formula, space group, case, functional, formation energy [eV]
monoclinic Ti₄WGe₃, C2/c, "neutral Ge monovacancy (next to 8 Ti and 2 W), supercell size: 32 atoms, reference: pure elements", r²SCAN, 3.88